Calculated properties

formula & symmetry & functional & remark & energy of formation [eV per atom] \\
\hline
Sc₃Ag₃VSe₈ & R3̄m & PBEsol & - & -0.92 \\
PrCoSi & P4/nmm & PET-OMat-S (machine-learned potential) & doubtful: it relaxed to a cell whose proportions differ from the given one's by over 8% & -0.66 \\
HfTi5Fe4Cu2 & I4/mmm & r2SCAN & - & -0.14 \\
Mg₄PbSiO₈ & P3m1 & PBEsol & - & -2.28 \\
Fe₃Ir₄ & I4/mmm & MACE-MPA-0 (machine-learned potential) & - & 0.01 \\
WNi₃ & Pmmn & RPA@r2SCAN & - & -0.06 \\
MnCo₇ & Im3̄m & r2SCAN & - & -0.10 \\
VCrMnGe & F4̄3m & r2SCAN & doubtful & -0.16 \\